First-principles data

Al diffusion along the Σ13 (431)[-111] symmetric tilt grain boundary in bcc Mo | r2SCAN (remark: this method missed its lab check) | segregation energy referenced to the solute's lowest-energy site in bulk Mo (negative values favor segregation) -0.15 eV